Simulation summary

Q: What does r2SCAN+U give for Sr8Ti7O20(O2)2 in Aea2?
A: The bulk modulus B0 is 137 GPa.

Task: estimate the DFT (r2SCAN) result for CuLaS2 in P21/c, No. 14.
Answer: bulk modulus B0 71 GPa

Q: What does r2SCAN+U give for Ti12HfNiO28 in C2/m, No. 12?
A: The bulk modulus B0 is 221 GPa.

Task: estimate the DFT (r2SCAN) result for Ti3BO in Cmcm.
Answer: bulk modulus B0 206 GPa

Q: What does DFT (r2SCAN) give for Al2MnGeN4 in Pmn21, No. 31?
A: The bulk modulus B0 is 191 GPa.

Task: estimate the DFT (r2SCAN) result for Ta3ScN6 in Ia-3, No. 206.
Answer: bulk modulus B0 266 GPa

Q: What does DFT (r2SCAN) give for Rh31OsGe16 in Pm, No. 6?
A: The bulk modulus B0 is 223 GPa.

Task: estimate the DFT (r2SCAN) result for zinc metagermanate in C2/c, No. 15.
Answer: bulk modulus B0 166 GPa